formula, symmetry, method, largest spin moment on one atom [μB]
Na₂UF₆, P3̄, Hartree-Fock, 1.718